HfNBr in Pmmn, sheet, 1 layer
functional: rVV10
electron affinity: 4.0 eV

Ga3 In3 Se2 Te4 in Cm, 2D sheet, N = 2 layers
functional: r2SCAN+D3(BJ)
remark: doubtful
electron affinity: 4.0 eV

In1 Li1 Te2 in P3m1, (11-20) surface, t_film = 6.8 Å
functional: PBEsol
electron affinity: 4.2 eV

InSb-I, (1 1 0) surface, t_film = 11.7 Å
functional: PBE
electron affinity: 4.0 eV
experimental value: electron affinity = 4.59 eV (single crystal, (110) face, photoelectric threshold minus gap)